Calculated properties

With LC-ωPBE-D3(BJ)/SMD//B3LYP-D4, we obtain for the aqueous cleavage of the Si-O bond of Si(OH)2-O in the ring Si(OH)2O(SiH2O)3 (a cluster model of SiO2) by HF (3 further explicit waters, etchant at 1 mol/L, associative path) (remark: this method missed its lab check; the change with temperature is unreliable) a common logarithm of the transition-state theory (TST) rate per bond per second in 1 molar etchant at 80 °C of 2.4. Calculations on a shorted capacitor of wurtzite Al0.86B0.14N (0001) between Pt(111) electrodes (8 cation planes thick, ordered alloy with zigzag chains of the rarer cation, fcc Pt strained to fit the film, abrupt single-domain model) with r2SCAN+rVV10 (remark: not checked against measurements; an electrode reconstructed) yield a P_⊥(mid-film)/P_⊥(bulk) of 100 %. With PBEsol on HSE06 geometries, we obtain for Ca on Al's site next to Ca on Al's site in wurtzite AlN (space group P63mc) (charge 0, spin 1, about C1 symmetry, nucleus: Ca with 5 N at 2.16 to 2.70 Å, part of the defect, 2.27 Å from the atom with the most spin) (remark: the isotropic part lacks core polarization) an isotropic ⁴³Ca hyperfine coupling a of 3.97 MHz and an anisotropic ⁴³Ca hyperfine constant b (A∥ = a + 2b) of -4.57 MHz. With rev-vdW-DF2, we obtain for the reaction NH3* + F* → NH2* + HF* on Pt(111) a d(N–H) at the transition state for the bond being cleaved of 1.83 Å, a d(H–F) at the transition state for the incipient bond of 0.96 Å, a magnitude of the imaginary vibrational wavenumber at the saddle point, slab kept rigid of 151 cm⁻¹, a q_ads(TS), net Bader charge of -0.27 e and a zero-point energy correction to the forward activation energy of -0.09 eV.